Computed values

Task: estimate the HSE06 + spin-orbit coupling result for n-type carriers in Cd2ZnTe2Se (space group Cmc2_1).
Answer: largest ratio of power factor to scattering time at 300 K 1.3 ×10¹⁰ W/(m K² s), largest ratio of power factor to scattering time at 600 K 3.6 ×10¹⁰ W/(m K² s) and largest ratio of power factor to scattering time at 900 K 6.5 ×10¹⁰ W/(m K² s)

Task: estimate the r²SCAN + spin-orbit coupling result for free holes in Ba3SrTi4O12 (space group I4mm).
Answer: largest ratio of power factor to scattering time at 300 K 14 ×10¹⁰ W/(m K² s), largest ratio of power factor to scattering time at 600 K 29 ×10¹⁰ W/(m K² s) and largest ratio of power factor to scattering time at 900 K 47 ×10¹⁰ W/(m K² s)

Q: What does r²SCAN + spin-orbit coupling give for n-type carriers in Ni2In-type calcium fluoride (space group P6_3/mmc)?
A: The largest ratio of power factor to scattering time at 300 K is 3.7 ×10¹⁰ W/(m K² s), the largest ratio of power factor to scattering time at 600 K is 10 ×10¹⁰ W/(m K² s) and the largest ratio of power factor to scattering time at 900 K is 19 ×10¹⁰ W/(m K² s).

Task: estimate the HSE06 + spin-orbit coupling result for electrons in Sc3GaC (space group Pm-3m).
Answer: largest ratio of power factor to scattering time at 300 K 4.3 ×10¹⁰ W/(m K² s), largest ratio of power factor to scattering time at 600 K 14 ×10¹⁰ W/(m K² s) and largest ratio of power factor to scattering time at 900 K 25 ×10¹⁰ W/(m K² s)

Task: estimate the HSE06 + spin-orbit coupling result for free holes in InAlN2 (space group Pna2_1).
Answer: largest ratio of power factor to scattering time at 300 K 17 ×10¹⁰ W/(m K² s), largest ratio of power factor to scattering time at 600 K 40 ×10¹⁰ W/(m K² s) and largest ratio of power factor to scattering time at 900 K 54 ×10¹⁰ W/(m K² s)

Task: estimate the r²SCAN + spin-orbit coupling result for n-type carriers in bismuth trisulfide (Bi2S3) (space group R-3c) (remark: The undoped crystal's own electrons and holes change the coefficient by 10 μV/K or more up to 10¹⁸ per cm³ at 600 K and up to 10¹⁹ at 900 K, and the second set's often at heavier doping and lower temperature too. Those values, of which some even have their sign reversed, hang on the gap, and on giving electrons and holes the same relaxation time. r2SCAN usually makes a gap too narrow. HSE06 gives these bands a gap of 0.86 eV).
Answer: largest ratio of power factor to scattering time at 300 K 16 ×10¹⁰ W/(m K² s), largest ratio of power factor to scattering time at 600 K 37 ×10¹⁰ W/(m K² s) and largest ratio of power factor to scattering time at 900 K 48 ×10¹⁰ W/(m K² s)

Q: What does HSE06 + spin-orbit coupling give for n-type carriers in lanthanum vanadate (LaVO4) (space group P4/nbm)?
A: The (PF/τ)_max (300 K, abs(S) ≥ 100 μV/K) is 5.7 ×10¹⁰ W/(m K² s).

Q: What does HSE06 + spin-orbit coupling give for holes in InTaO4 (space group Cmmm)?
A: The largest ratio of power factor to scattering time at 300 K is 5.7 ×10¹⁰ W/(m K² s), the largest ratio of power factor to scattering time at 600 K is 31 ×10¹⁰ W/(m K² s) and the largest ratio of power factor to scattering time at 900 K is 59 ×10¹⁰ W/(m K² s).

Q: What does HSE06 + spin-orbit coupling give for free holes in LiSi2N3 (space group Cmc2_1)?
A: The largest ratio of power factor to scattering time at 300 K is 20 ×10¹⁰ W/(m K² s), the largest ratio of power factor to scattering time at 600 K is 44 ×10¹⁰ W/(m K² s) and the largest ratio of power factor to scattering time at 900 K is 62 ×10¹⁰ W/(m K² s).

Task: estimate the r²SCAN + spin-orbit coupling result for n-type carriers in calcite-type indium orthoborate (space group R-3c).
Answer: largest ratio of power factor to scattering time at 300 K 2.9 ×10¹⁰ W/(m K² s), largest ratio of power factor to scattering time at 600 K 8.0 ×10¹⁰ W/(m K² s) and largest ratio of power factor to scattering time at 900 K 14 ×10¹⁰ W/(m K² s)

Task: estimate the r²SCAN + spin-orbit coupling result for n-type carriers in AuSbF6 (space group Fm-3m) (remark: The undoped crystal's own electrons and holes change the coefficient by 10 μV/K or more up to 10¹⁹ per cm³ at 600 K and up to 10¹⁹ at 900 K, and the second set's often at heavier doping and lower temperature too. Those values hang on the gap, and on giving electrons and holes the same relaxation time. r2SCAN usually makes a gap too narrow. HSE06 gives these bands a gap of 1.70 eV).
Answer: largest ratio of power factor to scattering time at 300 K 3.0 ×10¹⁰ W/(m K² s), largest ratio of power factor to scattering time at 600 K 8.4 ×10¹⁰ W/(m K² s) and largest ratio of power factor to scattering time at 900 K 15 ×10¹⁰ W/(m K² s)

Task: estimate the HSE06 + spin-orbit coupling result for free holes in ScHCl (space group R-3m).
Answer: largest ratio of power factor to scattering time at 300 K 0.57 ×10¹⁰ W/(m K² s), largest ratio of power factor to scattering time at 600 K 1.5 ×10¹⁰ W/(m K² s) and largest ratio of power factor to scattering time at 900 K 2.0 ×10¹⁰ W/(m K² s)

Task: estimate the r²SCAN + spin-orbit coupling result for n-type carriers in BaSb2 (space group P2_1/m) (remark: The undoped crystal's own electrons and holes change the coefficient by 10 μV/K or more up to 10²⁰ per cm³ at 300 K, up to 10²⁰ at 600 K and up to 10²¹ at 900 K, and the second set's often at heavier doping and lower temperature too. Those values hang on the overlap, and on giving electrons and holes the same relaxation time. r2SCAN can close a real gap. HSE06 gives these bands no gap).
Answer: largest ratio of power factor to scattering time at 300 K 11 ×10¹⁰ W/(m K² s), largest ratio of power factor to scattering time at 600 K 32 ×10¹⁰ W/(m K² s) and largest ratio of power factor to scattering time at 900 K 49 ×10¹⁰ W/(m K² s)

Q: What does r²SCAN + spin-orbit coupling give for n-type carriers in calcium indate (CaIn2O4) (space group Cmcm)?
A: The largest ratio of power factor to scattering time at 300 K is 2.1 ×10¹⁰ W/(m K² s), the largest ratio of power factor to scattering time at 600 K is 5.9 ×10¹⁰ W/(m K² s) and the largest ratio of power factor to scattering time at 900 K is 11 ×10¹⁰ W/(m K² s).

Q: What does HSE06 + spin-orbit coupling give for free holes in CoGeS (space group P2_1/c)?
A: The (PF/τ)_max (300 K, abs(S) ≥ 100 μV/K) is 11 ×10¹⁰ W/(m K² s).

Task: estimate the r²SCAN + spin-orbit coupling result for holes in SiS (space group Cmc21) (remark: The undoped crystal's own electrons and holes change the coefficient by 10 μV/K or more up to 10¹⁹ per cm³ at 600 K and up to 10¹⁹ at 900 K, and the second set's often at heavier doping and lower temperature too. Those values, of which some even have their sign reversed, hang on the gap, and on giving electrons and holes the same relaxation time. r2SCAN usually makes a gap too narrow. HSE06 gives these bands a gap of 0.83 eV).
Answer: largest ratio of power factor to scattering time at 300 K 6.5 ×10¹⁰ W/(m K² s), largest ratio of power factor to scattering time at 600 K 15 ×10¹⁰ W/(m K² s) and largest ratio of power factor to scattering time at 900 K 25 ×10¹⁰ W/(m K² s)